{"compound": "pristine W(110)", "system": "C atom (bonded to 3 H and C; one of 3 alike) of intact adsorbed NEt3, at a coverage of 0.88/nm²", "method": "RPBE ΔSCF on r²SCAN+rVV10 geometries", "remark": "not checked against measurements; the hole is probably overscreened in this small cell; a charge-transfer final state, so the main line may lie higher", "core-level C 1s binding-energy shift (relative to C bonded to 3 H and C in gaseous NEt3, after adding the adsorbate-free surface's work function) [eV]": 0.01}
{"compound": "Si monovacancy near the interface between HfSiO4 and Si(001)", "system": "in Si, d = 4.6 Å from interface 1 (top Si(001) face/HfSiO4), site CN = 4 (Si)", "method": "HSE06 hybrid DFT", "remark": "one site in one model; this method missed its lab check", "isotropic Si-29 hyperfine coupling constant of the atom with the largest spin density, charge state +1 [MHz]": -249.7}
{"compound": "entrance-channel complex of the protolysis PtF6(g) + CH3C(O)OH(g) → Pt(CH3C(O)O)F5(g) + HF(g)", "system": "2S+1 = 3", "method": "ωB97X-D3(BJ)", "entropy minus the summed entropies of the isolated reactants, all at 1 bar and 298 K [J/(mol K)]": -136.7, "overall charge on the first reactant's atoms by Hirshfeld (stockholder) partitioning [e]": -0.51, "net unpaired spin population on the atoms from the first reactant": 1.00}
{"compound": "ordered Hf0.5Zr0.5O2", "space_group": "Pc, #7", "system": "substitutional platinum on the hafnium site, spin-1/2 center of approximate C1 symmetry in the -1 charge state, polar o-phase, Hf and Zr ordered on alternate (001) planes", "method": "PBEsol on HSE06 geometries", "total hafnium spin population [electrons]": 0.01, "total oxygen spin population [electrons]": 0.39, "total platinum spin population [electrons]": 0.59, "total zirconium spin population [electrons]": 0.02}
{"compound": "reaction Ir(EtCp)(cod)* → Ir(cyclo[CCH2CH2CHCHCH2CH2CH])(EtCp)* + H* on Ir(111) precovered with 3.7 CO per nm²", "system": "1.61 nm² cell, cod: 1,5-cyclooctadiene", "method": "harmonic transition-state theory on r²SCAN+rVV10//rev-vdW-DF2", "remark": "the same calculation in rev-vdW-DF2 missed its lab check on clean surfaces' barriers; may be too fast, as any rise to the separated fragments isn't counted", "log10 of the rate constant of the forward reaction in s⁻¹ at 200 °C": 9.2, "log10 of the rate constant of the forward reaction in s⁻¹ at 300 °C": 9.9, "log10 of the rate constant of the forward reaction in s⁻¹ at 400 °C": 10.4}
{"compound": "C vacancy near the interface of nitrided SiO2 on the polar faces of 4H-SiC", "system": "5.8 Å into the 4H-SiC from interface 2, the C face, (000-1), of 4H-SiC against nitrided SiO2, at a site bonded to 4 Si, Fermi level at the VBM of 4H-SiC, against graphite", "method": "HSE06 hybrid DFT", "remark": "one site in one model; not checked against measurements", "E_form(q = +2) [eV]": 1.64, "E_form(q = +1) [eV]": 3.18, "E_form(q = 0) [eV]": 4.82, "E_form(q = -1) [eV]": 7.64, "E_form(q = -2) [eV]": 10.40}
{"compound": "amorphous SrTiO3", "system": "reaction Sr-O + NH3 → Sr-NH2 + H-O of one molecule with one Sr-O bond, at one 2.5 Å bond picked as typical, with the attacked Sr bonded to 8 O, and the leaving O to 1 Ti and 4 Sr at angles of 87°, 95°, 104° and 105° to the bond, at the transition state", "method": "r²SCAN+rVV10", "remark": "a learned potential made the glass; other bonds change too; the attacked bond doesn't fully break", "imaginary frequency ν‡ with the rest of the glass network frozen [cm⁻¹]": 833, "separation between the Sr under attack and the departing O [Å]": 2.63, "Sr–N distance (attacked atom to the molecule's N) [Å]": 3.20, "distance d(N–H) between the molecule's N and the H being transferred [Å]": 1.42, "O(leaving)–H(transferred) distance [Å]": 1.17}
{"compound": "Si(100)-(2×1) surface with every surface dimer terminated by one F per atom", "system": "etch step (*Si)SiF3 + Cl(g) → *Si• + SiClF3(g) (Cl• breaking the last Si-Si back bond; once the site has reacted with 2 F2), 1.18 nm² supercell", "method": "RPBE//r²SCAN+rVV10", "remark": "not checked against measurements; its electronic state is in doubt", "desorption energy (E_des) of the gas-phase product [eV]": -0.28}
{"compound": "Pd-Al compound Pd2Al3", "space_group": "P-3m1, #164", "system": "nitrogen interstitial defect, after kicking one palladium atom out of its site", "method": "r2SCAN meta-GGA", "defect relaxation volume (180-site supercell) [Å3]": 1.7, "separation between the defect atom and its nearest Al neighbour [Å]": 1.86, "Bader net charge of the nitrogen atom forming the defect [e]": -2.50}
{"compound": "amorphous Ga-Zn-O with Ga:Zn = 1:1", "system": "O atom (bonded to 1 Ga and 3 Zn at 1.82 to 2.11 Å), no defects, quench #5", "method": "r2SCAN meta-GGA", "remark": "such values missed their lab check; a learned potential made the glass", "NQCC C_Q for ¹⁷O [MHz]": -2.58, "electric-field-gradient (EFG) asymmetry η": 0.69}
{"compound": "third intermediate in the aqueous cleavage of the Si-O bond of Si(NH2)2(OH)-OSiH3 (a cluster model of silicon oxynitride) by HF with HCl", "system": "3 further explicit waters, etchant at 1 mol/L, its parts already together, associative path; at this point: adduct", "method": "B3LYP-D4/C-PCM", "internuclear distance of the scissile Si–O bond to the leaving group [Å]": 1.628, "Si–F distance to the incoming group [Å]": 1.636, "∠(new ligand–central atom–leaving group) [degrees]": 117}
{"compound": "Ge adatom on Cu(100)", "method": "DFT (PBEsol)", "remark": "not checked against measurements", "adsorption energy referenced to the isolated gas-phase atom (negative if bound) [eV]": -4.588}